First-principles data

* zincblende zinc monoselenide (F-43m), Li–Li complex (Li_{Zn}–Li_{Zn}), charge 0, Cs symmetry, atom: the defect's Li with the longer distance to its nearest Se, with 3 Se as neighbours: DFT (r2SCAN) single-atom (Einstein) wavenumber (stiffest axis, with all other atoms held) 414 cm-1, single-atom (Einstein) wavenumber (middle axis, with all other atoms held) 393 cm-1, single-atom (Einstein) wavenumber (softest axis, with all other atoms held) 192 cm-1
* otherwise H-covered Si(110), band of the symmetric Si-Cl stretch of Cl bonded to Si (mixed with the Si-Si stretch of Si bonded to three Cl and Si; the higher in wavenumber of 2 such; one mode per cell) at the reacting site after the step SiCl4(g) → SiCl3* + Cl* (at two bonded surface atoms (bare Si and bare Si)), 1.3 nm² cell: DFT (PBEsol) (remark: the product may have lower forms) mean length of the stretching bonds 2.054 Å
* near-interface oxygen vacancy in a-Y2O3/a-SiO2, 1.3 Å from interface 1 in a-Y2O3, coordinated by 4 Y: HISS (remark: one site in one model; not converged with the cell's size; a lower structure may be missing; the same calculation in HSE06 missed its lab check) transition level above valence band of amorphous Y2O3 (+2/+1) 4.26 eV
* Ti3AlC(001)/a-HfO2/Ti3AlC(001) stack, added O atom (bonded to 1 Al at 1.85 Å, 1 Hf at 2.02 Å and 2 Ti at 2.22 to 2.36 Å; 1.2 Å outside the electrode's outer plane) at interstitial O (1.2 Å outside the electrode's outer plane) in a stack: LAK ΔSCF on r2SCAN geometries (remark: atoms' shifts narrowly missed their lab check; one small model of the interface; includes a wider rearrangement of the stack; the stack's own moments are left out; the shift's zero is unsure by a few tenths of an eV) core-level O 1s binding-energy shift (relative to the mean line 3 to 5.5 Å from the metal in the amorphous HfO2 without the defect) -0.49 eV
* amorphous In-Ga-Zn-O (In:Ga:Zn = 2:1:2), In atom (with a share of the trapped electrons; neighbours O at 2.08, 2.15, 2.32, 2.33 and 2.47 Å; nearest metal In at 3.04 Å; 1.84 Å from the defect) at an O vacancy with one H 2.3 Å away (charge -1; as H on metal; the missing O was bonded to 2 In and 1 Zn; the metals nearest to the vacant site are In at 1.6 Å, In at 1.8 Å, Zn at 2.3 Å, Zn at 2.8 Å and Zn at 3.3 Å): r2SCAN ΔSCF (remark: not checked against measurements; a learned potential made the glass; metals trap two of the electrons, and in HSE06 such forms are almost never as stable as charge +1; without the cell's charged background, about 0.2 eV higher per unit of positive charge) core-level In 3d binding-energy shift (relative to its element's mean in the defect-free film) -0.36 eV
* non-crystalline In-Zn oxide of metal composition In:Zn = 2:1, O atom (bonded to 2 In and 2 Zn at 1.96 to 2.35 Å), quenched, defect-free, sample ID 5: LAK on r2SCAN geometries (remark: such values missed their lab check; a learned potential made the glass) quadrupole coupling C_Q of ¹⁷O -2.45 MHz
* corundum (aluminum(III) oxide), C–Zr complex (C_{O}–Zr_{Al}), most stable geometry for each charge state: DFT (r2SCAN) (remark: not checked against measurements) lowest principal value of the elastic dipole (positive if it expands the crystal) (charge +1, Fermi level at the valence band top) 18.1 eV, middle principal value of the elastic dipole (positive if it expands the crystal) (charge +1, Fermi level at the valence band top) 22.9 eV, highest principal value of the elastic dipole (positive if it expands the crystal) (charge +1, Fermi level at the valence band top) 33.2 eV
* Os2Al3 (I4/mmm), free-standing 0.99 nm diameter [110] nanowire, 25 atoms per repeat, as Al15Os10: PBEsol on rescaled r2SCAN geometries (remark: this method missed its lab check on elements' work functions; partly reconstructed from the ideal cut) work function 4.41 eV
* amorphous In-Ga-Zn-O (In:Ga:Zn = 2:3:1), O atom (bonded to 2 In, 1 Ga and 1 Zn; 3.52 Å from the defect) at an O vacancy holding two H (charge 0; as two H on metals; the missing O was bonded to 1 In and 2 Ga; nearest metals Ga at 1.8 Å, In at 2.2 Å, Ga at 2.4 Å, Ga at 3.4 Å and Ga at 3.8 Å): DFT (r2SCAN) (remark: not checked against measurements; a learned potential made the glass; with the core hole its sign may differ) initial-state O 1s binding-energy shift (relative to its element's mean in the defect-free film) 0.22 eV, initial-state O 1s binding-energy shift (relative to the same atom without the defect) -0.12 eV
* 0/−1 couple of [TiCl(OH)3(H2O)2] in water: r2SCAN-D4/SMD//B3LYP-D4 with no outer waters and a literature proton hydration energy (remark: the same calculation in ωB97M-V/SMD missed its lab check; the method's mean absolute error on like measurements is 0.26 V) standard reduction potential vs SHE -1.38 V
* low-cristobalite SiO2(101) (single-silanol coverage: 4.9 nm⁻²), band of the O-H stretch of weakly hydrogen-bonded OH bonded to Si (the 2nd highest in wavenumber of 3 such; one mode per cell) at the reacting site after the step Hf-O-H* + HfCl4 → Hf-O-HfCl3* + HCl (earlier: HfCl4 binds at O-H and loses Cl as HCl, then H2O replaces the grafted group's Cl with OH, releasing HCl (three times)), cell area 1.6 nm²: DFT (PBEsol) (remark: such values missed their lab check in r2SCAN+rVV10; the product may have lower forms) harmonic wavenumber 3548 cm-1
* amorphous In-Ga oxide (In:Ga = 2:1), In atom (bonded to 5 O; 2.54 Å from the defect) at interstitial H (charge -1; as a hydroxyl; nearest metals Ga at 2.4 Å, In at 2.5 Å, In at 2.7 Å, In at 2.7 Å and In at 2.8 Å): DFT (r2SCAN) (remark: such values missed their lab check, which had only other elements; a learned potential made the glass; metals trap two of the electrons, and in HSE06 such forms are almost never as stable as charge +1) quadrupole coupling C_Q of ¹¹⁵In -147 MHz, field-gradient asymmetry η 0.63
* one W adatom on W(110) with substitutional Au at x = 0.25 in the first atomic layer: RPBE (remark: not checked against measurements; the added element's arrangement is assumed) hopping diffusion barrier in the easiest direction 1.586 eV
* Nb atom dissolved interstitially in amorphous Ta4N, relaxation started from the biggest holes in the network, averaged over sites: DFT (r2SCAN) (remark: not checked against measurements; a learned potential made the glass) solution energy (against bulk Nb) 0.07 eV
* water attack on SiH3-OH with Si–O bond rupture under aqueous conditions, model with 3 extra explicit waters, reacting associatively in pure water: PBE0-D3(BJ)/SMD//B3LYP-D4 (remark: this method missed its lab check; in ωB97M-V/SMD it lies below a neighboring minimum, so is no barrier from that side) Gibbs energy of the first transition state relative to the separated reactants (Si-O forms and 2 H transfers, 25 °C) 83.8 kJ/mol, Gibbs energy of the second transition state relative to the separated reactants (Si-O breaks and 2 H transfers, 25 °C) 83.2 kJ/mol
* TS1 structure for attack of NH3 on WO2(OH)-OWO2OH (a molecular model of WO3) leading to W–O cleavage in water, 3 further explicit waters, etchant at 1 mol/L, a path on which the metal first binds the new group; at this point: W-N forms: B3LYP-D4/C-PCM W-O distance (bond to the leaving group) 1.864 Å, magnitude of the imaginary frequency 146 cm-1, W-N distance (forming bond) 2.905 Å, angle between the forming bond and the bond to the leaving group 75 degrees
* bilayer of GaSe-type GaInTe2 (Te-In-Ga-Te from the bottom) on GaSe-type GaInTe2 (Te-Ga-In-Te from the bottom) midway between AbbA BaaB and AbbA CbbC stacking, site order: bottom to top, uppercase = anion: rev-vdW-DF2 (remark: not checked against measurements; sensitive to the choice of valence shells) energy relative to AbbA BaaB stacking 19.75 meV per unit cell, interlayer spacing between the facing atomic planes 3.449 Å
* the gas-phase dissociation NbF5(py) → NbF5 + pyridine, py: pyridine: PBE0-D3(BJ)//ωB97X-D3(BJ) (remark: not checked against measurements) bond dissociation energy at 0 K 1.25 eV
* Al(hexafluoroacetylacetonate)(CH3)2* → Al(CH3)2* + hexafluoroacetylacetonate* on Cu(111), hfac: hexafluoroacetylacetonate: RPBE//rev-vdW-DF2 (remark: only an estimate, as no saddle converged) energy of the transition state relative to the gas-phase reactant 3.43 eV
* bare molybdenum (110) substrate, band of the umbrella of CH3 bonded to N (2 modes per cell) at the reacting site before the step NMe2* + H* → HNMe2 (earlier: HNMe2 dissociates at a bond to H), cell area 1.1 nm²: rev-vdW-DF2 (remark: not checked against measurements) infrared intensity (per cell, field normal to the surface) 0.8 km/mol
* reaction Ru(C6H6)(chd)* → Ru(chd)* + C6H6* on Al-terminated RuAl(100) precovered with 22.3 Ru per nm², 1.61 nm² cell, chd: 1,3-cyclohexadiene: RPBE//rev-vdW-DF2 (remark: the surface itself rearranges; an adsorbate's ring lies on the surface, and has nearly left its metal; it may split as it lands; the saddle has no imaginary mode on a rigid slab; the program warned about an electronic state; the search may have missed a lower arrangement of the layer; an earlier saddle may be higher) activation barrier from the adsorbed reactant 0.07 eV
* beta-Ga2O3 (C2/m), Ca on Ga's site next to In on Ga's site, charge +1, spin 1, on the Ga site with 6 O at a mean 2.00 Å and the Ga site with 6 O at a mean 2.00 Å, about C1 symmetry, nucleus: O with 2 Ga at 1.90 to 2.07 Å and 1 Ca at 2.31 Å, 3.67 Å from the atom with the most spin: DD-PBE0 on HSE06 geometries isotropic ¹⁷O hyperfine coupling a -28.1 MHz, axial ¹⁷O hyperfine coupling b (A∥ = a + 2b) -63.6 MHz, quadrupole coupling eQVzz/h of ¹⁷O -14.3 MHz, net spin on the atom (in its Voronoi cell) 0.859 electrons
* tetragonal CuAl2 (copper dialuminide) (I4/mcm), randomly placed P atoms on Al sites, 11.9 defects per 100 lattice sites, i.e. 18% of the Al sublattice: LDA on PBEsol geometries (remark: many defects may have changed form on relaxing; not fully relaxed) density of states at the Fermi level 0.29 states/(eV atom)
* SiO2 on polar-face GaN, Ga atom (bonded to 3 N at 1.96 to 2.00 Å; 0.0 Å from the defect's centre; 0.7 Å into the GaN from the interface at the Ga face (0001) of GaN) at a Ga dangling bond (backed by three N) (charge 0; spin moment 1 μB; 0.7 Å into the GaN from the interface at the Ga face (0001) of GaN) in a stack: hybrid DFT (HSE06) (remark: one small model of the interface) intrinsic-atomic-orbital (IAO) charge of Ga (ground state) 0.62 e